Relaxed structures from a DFT study of Be on Ga's site next to Ca on Ga's site in GaN (P63mc)

They can include metastable forms and reference structures, such as a clean host or a free molecule. Learned potentials proposed many of the starting structures, and made any amorphous part.

A periodic cell (BeCaGa148N150), relaxed in DD-r2SCAN (18.4% exact exchange):
300
Lattice="15.8551 0 0 -7.9275 13.7309 0 0 0 15.4707" pbc="T T T"
Ga -0.002 1.835 0
Ga 3.172 1.836 0
Ga -1.588 4.576 0.003
Ga 1.586 4.581 0.001
Ga 4.758 4.583 0.002
Ga 7.932 4.58 -0.001
Ga 0 7.326 0.008
Ga 3.173 7.323 0.006
Ga 9.519 7.333 0.002
Ga -1.586 10.072 0.01
Ga 1.588 10.068 0
Ga 4.759 10.072 0.006
Ga -6.344 12.824 0.002
Ga -3.171 12.823 0.002
Ga -0.001 12.814 0.002
Ga 3.172 12.812 -0.001
N -0.001 1.835 1.945
N 3.172 1.833 1.944
N 6.343 1.83 1.939
N 9.514 1.824 1.939
N 12.684 1.832 1.941
N -1.587 4.58 1.947
N 1.584 4.578 1.945
N 7.93 4.573 1.943
N 11.1 4.577 1.929
N -3.171 7.325 1.938
N 6.345 7.325 1.932
N 9.518 7.328 1.947
N -4.749 10.077 1.939
N 1.582 10.067 1.945
N 7.925 10.077 1.944
N -6.341 12.82 1.946
N -3.17 12.819 1.947
N -0.002 12.811 1.945
N 3.171 12.811 1.943
N 6.341 12.821 1.943
N 4.759 4.578 1.95
N -0.003 7.323 1.951
N 3.171 7.322 1.954
N -1.589 10.067 1.953
N 4.758 10.068 1.954
Ga 1.586 0.92 2.578
Ga 4.757 0.919 2.578
Ga 7.925 0.912 2.572
Ga 11.101 0.91 2.572
Ga 14.27 0.917 2.579
Ga 0.001 3.664 2.579
Ga 3.172 3.664 2.576
Ga 6.343 3.659 2.572
Ga 9.516 3.656 2.563
Ga 12.683 3.66 2.572
Ga -1.59 6.41 2.583
Ga 1.586 6.408 2.581
Ga 4.767 6.413 2.581
Ga 7.922 6.409 2.563
Ga 11.103 6.405 2.564
Ga 6.346 9.147 2.581
Ga -3.176 9.153 2.584
Ga 0 9.154 2.583
Ga 3.171 9.154 2.578
Ga 9.514 9.17 2.558
Ga -4.756 11.905 2.58
Ga -1.588 11.9 2.581
Ga 1.586 11.897 2.577
Ga 4.759 11.899 2.577
Ga 7.926 11.905 2.578
N 1.586 0.92 4.522
N 4.758 0.917 4.523
N 7.924 0.906 4.517
N 11.104 0.905 4.515
N 14.27 0.916 4.524
N 9.519 3.645 4.505
N -0.001 3.664 4.525
N 3.17 3.664 4.52
N 6.345 3.655 4.514
N 12.685 3.657 4.517
N -1.595 6.41 4.536
N 1.583 6.407 4.525
N 4.772 6.413 4.538
N 7.928 6.402 4.514
N 11.104 6.397 4.503
N -3.179 9.145 4.537
N 6.351 9.141 4.539
N -0.003 9.152 4.528
N 3.169 9.154 4.519
N 9.518 9.177 4.49
N -4.756 11.902 4.526
N -1.59 11.895 4.526
N 1.585 11.894 4.521
N 4.761 11.898 4.519
N 7.928 11.906 4.521
Ga 9.515 1.812 5.14
Ga 4.761 4.573 5.148
Ga 7.936 4.562 5.126
Ga 11.095 4.567 5.138
Ga 9.521 7.347 5.078
Ga 4.758 10.065 5.149
Ga 0 1.832 5.157
Ga 3.172 1.834 5.155
Ga 6.344 1.828 5.156
Ga 12.683 1.826 5.154
Ga -1.587 4.573 5.154
Ga 1.588 4.577 5.159
Ga -3.188 7.314 5.169
Ga -0.001 7.322 5.159
Ga 3.173 7.325 5.152
Ga 6.36 7.316 5.197
Ga -4.765 10.074 5.165
Ga -1.589 10.064 5.157
Ga 1.587 10.065 5.159
Ga 7.938 10.075 5.156
Ga -6.343 12.82 5.157
Ga -3.173 12.818 5.158
Ga 0 12.807 5.153
Ga 3.174 12.805 5.153
Ga 6.343 12.815 5.159
N 9.538 7.379 6.984
N -0.002 1.835 7.102
N 3.173 1.832 7.098
N 6.349 1.833 7.104
N 9.515 1.79 7.08
N 12.68 1.832 7.102
N 7.956 4.549 7.072
N -1.592 4.577 7.104
N 1.587 4.578 7.104
N 4.764 4.561 7.083
N 11.086 4.564 7.082
N -3.216 7.3 7.15
N -0.014 7.318 7.108
N 3.169 7.325 7.087
N -4.764 10.075 7.115
N -1.596 10.058 7.106
N 1.582 10.06 7.104
N 4.752 10.065 7.083
N 7.954 10.083 7.091
N -6.338 12.826 7.099
N -3.172 12.82 7.104
N -0.004 12.8 7.098
N 3.172 12.799 7.095
N 6.342 12.817 7.104
N 6.403 7.296 7.2
Ga 8.074 6.379 7.639
Ga 1.587 0.922 7.735
Ga 4.758 0.922 7.734
Ga 7.925 0.898 7.729
Ga 11.103 0.893 7.73
Ga 14.268 0.916 7.735
Ga 9.523 3.605 7.715
Ga 0 3.664 7.736
Ga 3.177 3.661 7.737
Ga 6.354 3.672 7.723
Ga 12.673 3.664 7.725
Ga -1.602 6.403 7.722
Ga 1.589 6.409 7.736
Ga 4.736 6.385 7.746
Ga 11.006 6.398 7.696
Ga 3.178 9.149 7.738
Ga -3.189 9.154 7.724
Ga -0.003 9.151 7.735
Ga 6.356 9.201 7.743
Ga -4.761 11.908 7.739
Ga -1.592 11.896 7.727
Ga 1.586 11.891 7.735
Ga 4.76 11.89 7.74
Ga 7.934 11.907 7.741
Ga 9.509 9.147 7.779
N 8.771 6.239 9.556
N 10.348 6.247 9.565
N 4.639 6.33 9.634
N 6.359 9.341 9.627
N 1.585 0.931 9.679
N 4.765 0.933 9.681
N 7.911 0.887 9.675
N 11.111 0.885 9.673
N 14.26 0.937 9.68
N 9.535 3.496 9.652
N 3.16 3.64 9.679
N -0.017 3.675 9.682
N 6.392 3.723 9.676
N 12.644 3.706 9.675
N -1.624 6.407 9.679
N 1.557 6.408 9.678
N 9.505 9.088 9.729
N -3.19 9.175 9.678
N -0.015 9.154 9.685
N 3.171 9.154 9.68
N -4.757 11.905 9.685
N -1.598 11.903 9.674
N 1.578 11.893 9.681
N 4.747 11.92 9.679
N 7.949 11.947 9.681
Ca 6.654 7.209 10.163
Ga 9.517 1.733 10.324
Ga -0.003 1.838 10.313
Ga 3.168 1.831 10.318
Ga 12.668 1.84 10.307
Ga 6.355 1.852 10.308
Ga 8.067 4.491 10.312
Ga 11.004 4.529 10.305
Ga -1.605 4.568 10.323
Ga 1.586 4.578 10.311
Ga 4.736 4.579 10.313
Ga 0.02 7.328 10.321
Ga 3.183 7.312 10.31
Ga -4.806 10.071 10.327
Ga -1.574 10.105 10.32
Ga 1.594 10.063 10.316
Ga 4.772 10.078 10.311
Ga 7.941 10.109 10.315
Ga -6.337 12.84 10.319
Ga -3.175 12.828 10.316
Ga -0.008 12.801 10.315
Ga 3.175 12.799 10.317
Ga 6.339 12.822 10.308
Ga -2.962 7.484 10.419
Be 9.571 7.509 10.442
N 7.947 4.59 12.242
N 11.087 4.586 12.24
N 9.512 7.37 12.169
N -0.003 1.839 12.258
N 3.171 1.837 12.262
N 6.349 1.844 12.252
N 9.513 1.816 12.265
N 12.675 1.841 12.252
N -1.593 4.581 12.26
N 1.583 4.581 12.258
N 4.757 4.577 12.26
N -3.178 7.331 12.267
N -0.013 7.323 12.261
N 3.168 7.323 12.261
N -4.758 10.089 12.267
N -1.592 10.07 12.26
N 1.58 10.065 12.261
N 4.753 10.074 12.262
N 7.925 10.095 12.266
N -6.341 12.832 12.263
N -3.168 12.827 12.259
N -0.004 12.811 12.259
N 3.167 12.812 12.262
N 6.337 12.827 12.256
N 6.361 7.323 12.397
Ga 11.041 6.428 12.849
Ga 1.585 0.926 12.896
Ga 4.76 0.929 12.89
Ga 7.922 0.912 12.895
Ga 11.101 0.907 12.897
Ga 14.265 0.923 12.887
Ga 0.002 3.664 12.893
Ga 3.175 3.67 12.894
Ga 6.348 3.681 12.882
Ga 9.513 3.651 12.897
Ga 12.672 3.669 12.887
Ga -1.578 6.395 12.916
Ga 1.593 6.411 12.895
Ga 4.776 6.422 12.895
Ga 7.96 6.44 12.901
Ga 6.343 9.15 12.896
Ga -3.187 9.189 12.916
Ga -0.001 9.156 12.899
Ga 3.178 9.152 12.892
Ga 9.5 9.16 12.879
Ga -4.76 11.919 12.895
Ga -1.59 11.907 12.899
Ga 1.585 11.896 12.894
Ga 4.759 11.896 12.892
Ga 7.924 11.913 12.894
N 1.585 0.924 14.84
N 4.758 0.921 14.835
N 7.925 0.913 14.837
N 11.101 0.914 14.838
N 14.268 0.923 14.833
N -0.003 3.668 14.837
N 3.17 3.665 14.84
N 6.347 3.668 14.831
N 9.516 3.656 14.833
N 12.681 3.667 14.83
N -1.589 6.411 14.843
N 1.58 6.412 14.841
N 11.096 6.415 14.807
N -3.172 9.159 14.843
N -0.005 9.155 14.841
N 3.171 9.155 14.842
N 9.513 9.162 14.836
N -4.756 11.911 14.839
N -1.589 11.9 14.841
N 1.583 11.899 14.838
N 4.756 11.904 14.839
N 7.929 11.914 14.84
N 4.746 6.404 14.855
N 7.954 6.404 14.852
N 6.342 9.173 14.854
Ga 6.346 7.328 15.441
Ga 6.343 1.838 15.466
Ga 9.514 1.825 15.467
Ga 12.683 1.834 15.467
Ga 11.097 4.585 15.455
Ga -3.179 7.325 15.465
Ga -4.763 10.08 15.468
Ga 7.924 10.08 15.469
Ga 6.34 12.821 15.469

A periodic cell (BeCaGa148N150, charge -1, net moment 1 μB), relaxed in DD-r2SCAN (18.4% exact exchange):
300
Lattice="15.8551 0 0 -7.9275 13.7309 0 0 0 15.4707" pbc="T T T"
Be 12.648 1.718 0.027
Ga 4.769 4.579 0.004
Ga 7.903 4.579 0.004
Ga 11.005 4.556 0.018
Ga 3.17 7.325 0
Ga 6.343 7.33 0.001
Ga 9.518 7.322 0
Ga -3.164 7.362 0
Ga -4.765 10.082 0.005
Ga 1.602 10.093 0.002
Ga 4.76 10.078 0
Ga 7.92 10.08 0
Ga -6.342 12.803 0.004
Ga -3.171 12.816 -0.001
Ga 3.194 12.847 0
N 12.684 1.83 1.832
N 0.006 1.828 1.946
N 3.172 1.83 1.944
N 6.344 1.831 1.945
N 9.513 1.832 1.943
N 1.594 4.578 1.949
N 4.762 4.579 1.95
N 7.925 4.579 1.948
N 11.095 4.575 1.947
N -3.172 7.33 1.95
N 0.002 7.329 1.95
N 3.173 7.325 1.947
N 6.344 7.325 1.946
N 9.516 7.322 1.945
N -1.585 10.071 1.945
N 1.59 10.076 1.948
N 4.759 10.069 1.945
N 7.928 10.07 1.945
N -6.34 12.811 1.949
N -3.171 12.815 1.945
N 0.001 12.816 1.944
N 3.173 12.816 1.945
N 6.343 12.816 1.943
N -4.759 10.072 1.95
N -1.591 4.573 2.129
Ga 11.133 0.935 2.535
Ga 14.242 0.939 2.532
Ga 1.58 0.916 2.575
Ga 4.756 0.916 2.574
Ga 7.934 0.916 2.573
Ga 12.686 3.619 2.583
Ga -0.001 3.661 2.595
Ga 3.17 3.662 2.578
Ga 6.342 3.66 2.581
Ga 9.51 3.656 2.581
Ga -1.584 6.401 2.598
Ga 1.582 6.406 2.576
Ga 4.756 6.41 2.578
Ga 7.929 6.409 2.578
Ga 11.108 6.406 2.58
Ga -3.17 9.155 2.581
Ga 0.003 9.155 2.577
Ga 3.172 9.156 2.577
Ga 6.343 9.157 2.578
Ga 9.513 9.155 2.577
Ga -4.757 11.902 2.581
Ga -1.583 11.9 2.576
Ga 1.592 11.907 2.576
Ga 4.76 11.905 2.571
Ga 7.923 11.907 2.573
N 1.588 0.911 4.524
N 4.758 0.915 4.522
N 7.927 0.915 4.52
N 11.101 0.915 4.503
N 14.265 0.919 4.505
N 12.664 3.645 4.542
N 3.175 3.661 4.526
N 6.342 3.66 4.526
N 9.508 3.662 4.524
N 1.586 6.408 4.528
N 4.758 6.409 4.524
N 7.927 6.408 4.524
N 11.099 6.407 4.528
N -3.173 9.158 4.528
N 0.002 9.158 4.526
N 3.172 9.155 4.524
N 6.342 9.154 4.524
N 9.512 9.154 4.524
N -4.755 11.9 4.527
N -1.585 11.901 4.523
N 1.585 11.902 4.522
N 4.757 11.898 4.518
N 7.928 11.899 4.521
N 0.018 3.653 4.551
N -1.586 6.428 4.553
Ga 9.519 1.826 5.142
Ga -1.588 4.573 5.125
Ga 3.173 12.82 5.141
Ga 6.341 12.823 5.14
Ga -0.003 1.825 5.152
Ga 3.17 1.829 5.154
Ga 6.343 1.829 5.155
Ga 12.682 1.823 5.157
Ga 1.588 4.575 5.164
Ga 4.757 4.577 5.156
Ga 7.926 4.577 5.156
Ga 11.097 4.572 5.16
Ga -3.171 7.326 5.166
Ga 0.001 7.327 5.165
Ga 3.17 7.324 5.154
Ga 6.342 7.325 5.156
Ga 9.514 7.323 5.155
Ga -4.757 10.07 5.157
Ga -1.584 10.07 5.155
Ga 1.587 10.072 5.154
Ga 4.757 10.072 5.155
Ga 7.927 10.072 5.155
Ga -6.343 12.815 5.154
Ga -3.17 12.816 5.156
Ga 0.001 12.816 5.154
N 0 1.827 7.102
N 3.172 1.829 7.1
N 6.341 1.829 7.101
N 9.51 1.828 7.091
N 12.682 1.826 7.105
N -1.588 4.575 7.092
N 1.586 4.577 7.111
N 4.757 4.578 7.101
N 7.925 4.577 7.101
N 11.094 4.576 7.107
N -3.174 7.324 7.112
N 0.001 7.325 7.111
N 3.173 7.325 7.099
N 6.341 7.324 7.102
N 9.51 7.325 7.1
N -4.758 10.069 7.102
N -1.586 10.071 7.101
N 1.586 10.07 7.1
N 4.757 10.07 7.101
N 7.927 10.069 7.101
N -6.343 12.814 7.101
N -3.171 12.815 7.102
N -0.001 12.815 7.1
N 3.17 12.813 7.091
N 6.341 12.812 7.089
Ga 1.584 0.915 7.733
Ga 4.755 0.915 7.736
Ga 7.928 0.915 7.733
Ga 11.094 0.911 7.725
Ga 14.271 0.909 7.724
Ga -0.008 3.661 7.733
Ga 3.171 3.659 7.734
Ga 6.34 3.66 7.733
Ga 9.509 3.656 7.73
Ga 12.688 3.662 7.73
Ga -1.586 6.399 7.735
Ga 1.588 6.409 7.734
Ga 4.756 6.408 7.734
Ga 7.926 6.408 7.734
Ga 11.094 6.408 7.732
Ga -3.171 9.156 7.735
Ga 0 9.156 7.735
Ga 3.171 9.155 7.734
Ga 6.341 9.155 7.735
Ga 9.511 9.154 7.735
Ga -4.758 11.9 7.734
Ga -1.586 11.9 7.736
Ga 1.587 11.901 7.732
Ga 4.757 11.903 7.731
Ga 7.924 11.901 7.733
N 1.586 0.913 9.676
N 4.755 0.914 9.681
N 7.927 0.914 9.679
N 11.088 0.908 9.664
N 14.27 0.906 9.661
N -0.008 3.66 9.688
N 3.173 3.657 9.675
N 6.339 3.659 9.677
N 9.504 3.654 9.674
N 12.683 3.66 9.683
N -1.587 6.398 9.69
N 1.589 6.41 9.673
N 4.756 6.408 9.679
N 7.926 6.408 9.679
N 11.091 6.409 9.674
N -3.172 9.157 9.678
N -0.001 9.157 9.677
N 3.171 9.155 9.679
N 6.341 9.154 9.68
N 9.511 9.154 9.68
N -4.757 11.9 9.678
N -1.586 11.9 9.681
N 1.585 11.9 9.678
N 4.756 11.902 9.678
N 7.924 11.9 9.679
Ga -0.008 1.819 10.311
Ga 3.167 1.829 10.317
Ga 6.341 1.829 10.315
Ga 9.515 1.824 10.318
Ga 12.682 1.811 10.282
Ga -1.59 4.571 10.344
Ga 1.588 4.578 10.302
Ga 4.754 4.576 10.313
Ga 7.922 4.576 10.309
Ga 11.087 4.577 10.293
Ga -3.177 7.324 10.305
Ga 0.004 7.324 10.306
Ga 3.17 7.324 10.316
Ga 6.34 7.324 10.314
Ga 9.51 7.324 10.316
Ga -4.758 10.07 10.314
Ga -1.586 10.068 10.317
Ga 1.586 10.071 10.315
Ga 4.755 10.072 10.314
Ga 7.926 10.072 10.316
Ga -6.344 12.815 10.314
Ga -3.172 12.815 10.315
Ga 0 12.814 10.315
Ga 3.17 12.817 10.318
Ga 6.34 12.819 10.323
N -0.011 1.804 12.243
N 12.676 1.795 12.204
N 1.6 4.586 12.233
N 11.072 4.577 12.235
N -3.188 7.331 12.239
N 0.012 7.33 12.239
N 3.167 1.829 12.26
N 6.343 1.829 12.259
N 9.52 1.824 12.263
N -1.605 4.561 12.33
N 4.757 4.579 12.255
N 7.917 4.579 12.252
N 3.173 7.326 12.259
N 6.342 7.325 12.258
N 9.511 7.322 12.262
N -4.761 10.071 12.256
N -1.586 10.067 12.26
N 1.589 10.074 12.257
N 4.757 10.071 12.257
N 7.926 10.072 12.26
N -6.343 12.81 12.255
N -3.172 12.814 12.259
N 0 12.814 12.258
N 3.171 12.817 12.26
N 6.339 12.822 12.266
Ga 12.626 3.6 12.814
Ga 1.577 0.909 12.899
Ga 4.754 0.915 12.896
Ga 7.932 0.913 12.897
Ga 11.115 0.914 12.93
Ga 14.246 0.927 12.94
Ga 0.048 3.628 12.887
Ga 3.172 3.663 12.897
Ga 6.336 3.66 12.891
Ga 9.493 3.656 12.884
Ga 1.584 6.406 12.894
Ga 4.755 6.408 12.894
Ga 7.925 6.408 12.893
Ga 11.1 6.403 12.888
Ga -1.587 6.452 12.893
Ga -3.176 9.156 12.896
Ga 0.005 9.156 12.899
Ga 3.172 9.156 12.895
Ga 6.341 9.157 12.893
Ga 9.511 9.156 12.894
Ga -4.76 11.9 12.894
Ga -1.585 11.899 12.895
Ga 1.59 11.904 12.896
Ga 4.757 11.903 12.896
Ga 7.922 11.907 12.898
N 12.328 3.323 14.744
N 1.598 0.876 14.838
N 4.762 0.914 14.838
N 7.94 0.916 14.839
N 0.204 3.543 14.764
N 3.218 3.66 14.836
N 6.341 3.658 14.834
N 9.457 3.651 14.826
N 1.59 6.409 14.838
N 4.762 6.412 14.839
N 7.928 6.409 14.838
N 11.111 6.384 14.839
N -1.586 6.604 14.778
N -3.192 9.192 14.837
N 0.026 9.194 14.839
N 3.178 9.159 14.838
N 6.343 9.156 14.836
N 9.509 9.154 14.839
N -4.756 11.901 14.837
N -1.582 11.907 14.838
N 1.602 11.922 14.838
N 4.76 11.9 14.836
N 7.914 11.91 14.841
N 11.167 0.947 14.865
N 14.179 0.977 14.876
Ca -1.702 4.456 15.371
Ga -0.005 1.798 15.461
Ga 3.164 1.829 15.464
Ga 6.35 1.828 15.469
Ga 9.552 1.817 15.467
Ga 1.616 4.56 15.466
Ga 0.001 7.35 15.467
Ga -1.582 10.073 15.466
Ga 0.008 12.819 15.469
Ga 6.323 12.867 15.465

A periodic cell (BeCaGa148N150, charge -2), relaxed in DD-r2SCAN (18.4% exact exchange):
300
Lattice="15.8551 0 0 -7.9275 13.7309 0 0 0 15.4707" pbc="T T T"
Ga 0.002 1.832 0.006
Ga 6.341 1.831 -0.001
Ga 12.681 1.832 0.006
Ga 1.585 4.579 0.004
Ga 11.098 4.579 0.004
Ga -3.172 7.328 0
Ga 0 7.328 0
Ga 6.341 7.323 0
Ga 4.755 10.069 0
Ga 7.928 10.069 0
Ga -6.342 12.815 -0.001
Ga -3.171 12.816 -0.001
Ga -0.002 12.816 -0.001
Ga 3.17 12.815 -0.001
N 3.172 1.831 1.941
N 6.341 1.831 1.944
N 9.511 1.831 1.941
N -1.586 4.577 1.925
N 4.757 4.579 1.943
N 7.926 4.579 1.943
N -3.173 7.326 1.941
N 0.001 7.326 1.941
N 3.17 7.324 1.94
N 6.341 7.324 1.945
N 9.513 7.324 1.94
N -4.756 10.069 1.942
N -1.586 10.07 1.939
N 1.584 10.069 1.942
N 4.756 10.069 1.945
N 7.927 10.069 1.945
N -6.342 12.814 1.944
N -3.171 12.816 1.944
N -0.001 12.816 1.944
N 3.17 12.814 1.944
N 6.341 12.812 1.941
N 0 1.831 1.951
N 12.682 1.831 1.951
N 1.585 4.58 1.95
N 11.098 4.58 1.95
Ga 1.585 0.917 2.578
Ga 4.755 0.916 2.58
Ga 7.928 0.916 2.58
Ga 11.097 0.917 2.578
Ga 14.269 0.914 2.577
Ga -0.012 3.671 2.587
Ga 3.168 3.663 2.577
Ga 6.341 3.664 2.578
Ga 9.514 3.663 2.577
Ga 12.695 3.671 2.587
Ga -1.586 6.401 2.578
Ga 1.579 6.413 2.584
Ga 4.752 6.41 2.58
Ga 7.93 6.41 2.58
Ga 11.103 6.413 2.584
Ga -3.169 9.149 2.584
Ga -0.003 9.149 2.584
Ga 3.167 9.153 2.579
Ga 6.341 9.154 2.58
Ga 9.515 9.153 2.579
Ga -4.756 11.898 2.579
Ga -1.586 11.897 2.579
Ga 1.584 11.898 2.579
Ga 4.756 11.9 2.579
Ga 7.927 11.9 2.579
N 1.589 0.914 4.518
N 4.756 0.916 4.523
N 7.927 0.916 4.523
N 11.094 0.914 4.517
N 14.269 0.909 4.512
N -0.012 3.671 4.532
N 3.174 3.66 4.515
N 6.341 3.663 4.521
N 9.508 3.66 4.515
N 12.695 3.671 4.532
N -1.586 6.402 4.505
N 1.579 6.416 4.518
N 4.753 6.411 4.523
N 7.929 6.411 4.523
N 11.103 6.416 4.518
N -3.168 9.151 4.521
N -0.004 9.151 4.521
N 3.169 9.154 4.521
N 6.341 9.154 4.524
N 9.513 9.154 4.521
N -4.756 11.898 4.521
N -1.586 11.901 4.521
N 1.584 11.898 4.521
N 4.756 11.899 4.522
N 7.927 11.899 4.522
Ga -0.004 1.834 5.148
Ga 12.687 1.834 5.148
Ga 1.584 4.584 5.148
Ga 11.099 4.584 5.148
Ga 3.168 1.834 5.16
Ga 6.341 1.832 5.159
Ga 9.515 1.834 5.16
Ga 4.754 4.579 5.157
Ga 7.929 4.579 5.157
Ga -3.148 7.313 5.194
Ga -0.024 7.313 5.194
Ga 3.158 7.321 5.165
Ga 6.341 7.322 5.16
Ga 9.524 7.321 5.165
Ga -4.749 10.062 5.162
Ga -1.586 10.065 5.163
Ga 1.577 10.062 5.162
Ga 4.752 10.068 5.159
Ga 7.93 10.068 5.159
Ga -6.341 12.816 5.159
Ga -3.171 12.814 5.159
Ga -0.001 12.814 5.159
Ga 3.169 12.816 5.159
Ga 6.341 12.817 5.16
Ga -1.586 4.609 5.251
N 0 1.815 7.075
N 3.17 1.833 7.102
N 6.341 1.833 7.101
N 9.513 1.833 7.102
N 12.683 1.815 7.075
N 1.607 4.587 7.071
N 4.76 4.58 7.097
N 7.923 4.58 7.097
N 11.076 4.587 7.071
N -3.101 7.296 7.105
N -0.071 7.296 7.105
N 3.154 7.32 7.105
N 6.341 7.322 7.103
N 9.528 7.32 7.105
N -4.748 10.063 7.099
N -1.586 10.077 7.1
N 1.576 10.063 7.099
N 4.753 10.066 7.102
N 7.929 10.066 7.102
N -6.339 12.81 7.098
N -3.171 12.818 7.101
N -0.001 12.818 7.101
N 3.167 12.81 7.098
N 6.341 12.81 7.102
N -1.586 4.656 7.192
Ga 1.579 0.918 7.737
Ga 4.753 0.917 7.736
Ga 7.929 0.917 7.736
Ga 11.104 0.918 7.737
Ga 14.269 0.925 7.729
Ga 0.012 3.673 7.71
Ga 3.165 3.671 7.737
Ga 6.341 3.667 7.735
Ga 9.518 3.671 7.737
Ga 12.671 3.673 7.71
Ga 1.518 6.412 7.724
Ga 4.743 6.41 7.734
Ga 7.94 6.41 7.734
Ga 11.165 6.412 7.724
Ga -3.149 9.11 7.733
Ga -0.023 9.11 7.733
Ga 3.159 9.149 7.734
Ga 9.524 9.149 7.734
Ga 6.341 9.153 7.733
Ga -4.753 11.89 7.734
Ga -1.586 11.894 7.736
Ga 1.58 11.89 7.734
Ga 4.754 11.899 7.735
Ga 7.929 11.899 7.735
Be -1.586 6.539 7.755
N -1.586 6.729 9.445
N 0.241 3.523 9.585
N 12.442 3.523 9.585
N 1.615 0.867 9.678
N 4.761 0.915 9.68
N 7.921 0.915 9.68
N 11.067 0.867 9.678
N 14.269 0.912 9.677
N 3.23 3.66 9.678
N 6.341 3.662 9.679
N 9.452 3.66 9.678
N 1.582 6.409 9.676
N 4.758 6.414 9.681
N 7.924 6.414 9.681
N 11.101 6.409 9.676
N -3.2 9.218 9.676
N 0.028 9.218 9.676
N 3.176 9.157 9.68
N 6.341 9.155 9.679
N 9.507 9.157 9.68
N -4.757 11.904 9.678
N -1.586 11.914 9.68
N 1.585 11.904 9.678
N 4.757 11.894 9.681
N 7.925 11.894 9.681
Ca -1.586 4.644 10.148
Ga 0.036 1.81 10.298
Ga 3.171 1.832 10.303
Ga 6.341 1.833 10.31
Ga 9.512 1.832 10.303
Ga 12.647 1.81 10.298
Ga 1.626 4.561 10.295
Ga 4.773 4.583 10.315
Ga 7.91 4.583 10.315
Ga 11.056 4.561 10.295
Ga 3.157 7.321 10.303
Ga 6.341 7.327 10.31
Ga 9.526 7.321 10.303
Ga -3.14 7.366 10.252
Ga -0.032 7.366 10.252
Ga -4.766 10.083 10.312
Ga -1.586 10.074 10.296
Ga 1.594 10.083 10.312
Ga 4.757 10.066 10.312
Ga 7.925 10.066 10.312
Ga -6.336 12.8 10.315
Ga -3.173 12.817 10.309
Ga 0 12.817 10.309
Ga 3.164 12.8 10.315
Ga 6.341 12.82 10.309
N -3.168 7.329 12.234
N -0.004 7.329 12.234
N 0.004 1.824 12.257
N 3.171 1.831 12.257
N 6.341 1.833 12.259
N 9.511 1.831 12.257
N 12.679 1.824 12.257
N 1.593 4.576 12.255
N 4.761 4.58 12.264
N 7.922 4.58 12.264
N 11.089 4.576 12.255
N 3.171 7.325 12.255
N 6.341 7.325 12.259
N 9.512 7.325 12.255
N -4.762 10.074 12.262
N -1.586 10.074 12.252
N 1.59 10.074 12.262
N 4.757 10.069 12.26
N 7.925 10.069 12.26
N -6.342 12.81 12.264
N -3.173 12.817 12.259
N 0 12.817 12.259
N 3.17 12.81 12.264
N 6.341 12.814 12.259
N -1.586 4.58 12.43
Ga 1.583 0.916 12.889
Ga 4.754 0.917 12.887
Ga 7.928 0.917 12.887
Ga 11.1 0.916 12.889
Ga 14.269 0.923 12.884
Ga -0.006 3.665 12.899
Ga 3.168 3.665 12.888
Ga 6.341 3.663 12.894
Ga 9.515 3.665 12.888
Ga 12.688 3.665 12.899
Ga -1.586 6.408 12.901
Ga 1.571 6.408 12.87
Ga 4.752 6.411 12.889
Ga 7.93 6.411 12.889
Ga 11.112 6.408 12.87
Ga -3.17 9.148 12.875
Ga -0.002 9.148 12.875
Ga 3.169 9.152 12.888
Ga 6.341 9.154 12.891
Ga 9.514 9.152 12.888
Ga -4.756 11.899 12.894
Ga -1.586 11.898 12.886
Ga 1.584 11.899 12.894
Ga 4.757 11.9 12.89
Ga 7.926 11.9 12.89
N 1.587 0.912 14.838
N 4.757 0.916 14.835
N 7.926 0.916 14.835
N 11.095 0.912 14.838
N 14.269 0.916 14.838
N 3.175 3.663 14.838
N 6.341 3.662 14.84
N 9.508 3.663 14.838
N 1.583 6.409 14.828
N 4.756 6.41 14.836
N 7.926 6.41 14.836
N 11.1 6.409 14.828
N -3.173 9.158 14.828
N 0.001 9.158 14.828
N 3.171 9.155 14.836
N 6.341 9.154 14.838
N 9.512 9.155 14.836
N -4.756 11.901 14.839
N -1.586 11.902 14.835
N 1.584 11.901 14.839
N 4.756 11.899 14.837
N 7.927 11.899 14.837
N 0.018 3.651 14.858
N 12.665 3.651 14.858
N -1.586 6.43 14.857
Ga -1.586 4.578 15.438
Ga 3.17 1.832 15.467
Ga 9.513 1.832 15.467
Ga 4.755 4.579 15.469
Ga 7.927 4.579 15.469
Ga 3.165 7.321 15.465
Ga 9.518 7.321 15.465
Ga -4.754 10.068 15.467
Ga -1.586 10.067 15.464
Ga 1.582 10.068 15.467
Ga 6.341 12.818 15.467
